First-principles data

crystal & symmetry & system & functional & remark & work function [eV] \\
\hline
Ta7Nb & I4/mmm & (100) surface, 4.6 Å film & r²SCAN & - & 4.63 \\
Zr3Co2Cu3 & P-62m & (10-10) surface, 11.3 Å film & PBEsol & - & 3.78 \\
TiTa$_{3}$C$_{3}$Si (010) & Cm, No. 8 & 4.6 Å film & r²SCAN & - & 3.79 \\
Hf4IrAu & P4/mmm & (110) surface, 4.6 Å film & PBEsol & - & 4.04 \\
Cu$_{3}$Ca (11$\bar{2}$0) & R$\bar{3}$m, No. 166 & 4.1 Å film & MVS & - & 3.86 \\
MgScRhZn & F-43m & (110) surface, 6.8 Å film & LDA & - & 3.48 \\
Pd$_{3}$Ta (001) & Pmmn, No. 59 & 14.5 Å film & MS-PBEl & - & 4.67 \\
CuAuF$_{6}$ (110) & P2$_{1}$/c, No. 14 & 8.6 Å film & vdW-DF2 & - & 8.29 \\
Y$_{6}$P$_{5}$As (010) & C2/m, No. 12 & 6.0 Å film & PBEsol & - & 3.79 \\
Al$_{3}$Pt$_{2}$Rh (110) & P4/mmm, No. 123 & 10.3 Å film & r²SCAN & - & 4.93 \\
MoW$_{3}$C$_{4}$ (11$\bar{2}$0) & P$\bar{6}$m2, No. 187 & 4.3 Å film & HSE06 & - & 4.49 \\
Ti$_{2}$HfO (100) & Cmmm, No. 65 & 11.4 Å film & optB86b-vdW+U & - & 4.13 \\
LaPb & I41/amd & (001) surface, 11.0 Å film & r²SCAN & - & 2.90 \\
CeRu2P2 & I4/mmm & (100) surface, 8.0 Å film & r²SCAN & - & 3.82 \\
Ta2W & Cmcm & (110) surface, 9.4 Å film & r2SCAN+SOC & - & 3.75 \\
Ti3GaO & Cmcm & (110) surface, 8.9 Å film & PBEsol & - & 3.62 \\
Rh6NiAl5 & Cmmm & (010) surface, 6.3 Å film & HISS & doubtful & 4.67 \\
PtHg & - & (110) film, about 8 Å thick & r²SCAN & - & 4.78 \\
TiSe$_{2}$ & R$\bar{3}$m, No. 166 & ultrathin sheet, 2 layers & rVV10 & doubtful & 5.46 \\
CuAu$_{2}$Ta & - & (110)-cut slab, about 8 Å thick & HISS+SOC & - & 4.57 \\
IrLa$_{3}$ & - & (100)-cut slab, about 11 Å thick & r²SCAN & - & 2.90 \\
Zn$_{4}$AuPt$_{3}$ (110) & P4/mmm, No. 123 & 8.1 Å film & HISS & - & 4.77 \\
IrHfCa (100) & P4/nmm, No. 129 & 9.0 Å film & HSE06 & - & 3.23 \\
MnMgP (100) & P4/nmm, No. 129 & 3.7 Å film & r2SCAN+SOC & - & 4.01 \\